Computed values

| Compound | Symmetry | Case | Functional | Result |
|---|---|---|---|---|
| ordered AlP0.6As0.4 | No. 44 | (100) facet, d_slab = 5.9 Å | PET-MAD-S 1.6 (machine-learned potential) | surface energy σ 0.96 J m⁻² |
| chalcopyrite AgGaTe2 | - | substitutional Cd on the Ga site, 1/8 substitution | PET-OMat-S+D3(BJ) (machine-learned potential) | ΔE_sub 0.29 eV |